When the pre-reaction complex of the gas-phase abstraction Ta(N(CH3)2)5 + OH → Ta(CH3NCH2)(N(CH3)2)4 + H2O (S = 1/2) is calculated with PW6B95-D3(BJ)//ωB97X-D3(BJ) (remark: not checked against measurements), the enthalpy relative to the separated reactants at 298 K is -223.5 kJ mol⁻¹.
When the RuF5···SiH2Cl2 precursor complex on the gas-phase silylation pathway to Ru(SiHCl2)F4 + HF (quartet state) is calculated with PBE0-D3(BJ)//ωB97X-D3(BJ) (remark: not checked against measurements), the enthalpy relative to the separated reactants at 298 K is -81.3 kJ mol⁻¹.
We ran ωB97M-V//ωB97X-D3(BJ) on the pre-reaction complex of the gas-phase protolysis Sn(CH3)3(OH) + H2O → Sn(CH3)2(OH)2 + CH4 (spin multiplicity 1) (remark: not checked against measurements) and found that its enthalpy relative to the separated reactants at 298 K is -30.0 kJ mol⁻¹.
We ran PBE0-D3(BJ)//ωB97X-D3(BJ) on the post-reaction complex of the gas-phase protolysis Co(CH2CHCH2)(CO)3 + HI → CoI(CO)3 + CH3CHCH2 (spin multiplicity 1) (remark: not checked against measurements) and found that its enthalpy relative to the separated reactants at 298 K is -101.6 kJ mol⁻¹.
When the pre-reaction complex of the gas-phase protolysis Al(CH3O)2Cl + CH3OH → Al(CH3O)3 + HCl (spin multiplicity 1) is calculated with ωB97M-V//ωB97X-D3(BJ) (remark: not checked against measurements), the enthalpy relative to the separated reactants at 298 K is -111.0 kJ mol⁻¹.
When the post-reaction complex of the ligand exchange WH3F3 + SiH4 → WH4F2 + SiH3F in the gas phase (spin multiplicity 1) is calculated with r2SCAN-D4//ωB97X-D3(BJ) (remark: not checked against measurements), the enthalpy relative to the separated reactants at 298 K is 2.4 kJ mol⁻¹.
We ran ωB97M-V//ωB97X-D3(BJ) on the product adduct Hf(N(CH3)2)3(NH2NH)···HN(CH3)2 of the gas-phase protolysis of Hf(N(CH3)2)4 by N2H4 (spin multiplicity 1) (remark: not checked against measurements) and found that its enthalpy relative to the separated reactants at 298 K is -94.4 kJ mol⁻¹.
We ran r2SCAN-D4//ωB97X-D3(BJ) on the product complex of the gas-phase ligand exchange Mo((CH3)3CN)2(N(CH3)2)2 + Al(CH3)3 → Mo((CH3)3CN)2(N(CH3)2)(CH3) + Al(N(CH3)2)(CH3)2 (spin multiplicity 1) (remark: not checked against measurements) and found that its enthalpy relative to the separated reactants at 298 K is -160.7 kJ mol⁻¹.
We ran PW6B95-D3(BJ)//ωB97X-D3(BJ) on the pre-reaction complex of the gas-phase protolysis PtF6 + CH3SH → Pt(CH3S)F5 + HF (S = 1) (remark: not checked against measurements; strong spin-orbit coupling is left out) and found that its enthalpy relative to the separated reactants at 298 K is -193.7 kJ mol⁻¹.
When the product complex of the gas-phase ligand exchange Mo((CH3)3CN)2(N(CH3)2)2 + SiH2Cl2 → MoH((CH3)3CN)2(N(CH3)2) + SiHCl2N(CH3)2 (spin multiplicity 1) is calculated with PW6B95-D3(BJ)//ωB97X-D3(BJ) (remark: not checked against measurements), the enthalpy relative to the separated reactants at 298 K is -65.1 kJ mol⁻¹.
We ran PW6B95-D3(BJ)//ωB97X-D3(BJ) on the reactant complex of the gas-phase protolysis Co(tmeda)Cl2 + (CH3)2NNH2 → Co(CH3N(CH3)NH)(tmeda)Cl + HCl (quartet; tmeda: tetramethylethylenediamine) (remark: not checked against measurements) and found that its enthalpy relative to the separated reactants at 298 K is -65.9 kJ mol⁻¹.
When the pre-reaction complex of the gas-phase abstraction Mo(N(CH3)2)4 + CH3 → Mo(CH3NCH2)(N(CH3)2)3 + CH4 (S = 1/2) is calculated with PW6B95-D3(BJ)//ωB97X-D3(BJ) (remark: not checked against measurements), the enthalpy relative to the separated reactants at 298 K is -111.7 kJ mol⁻¹.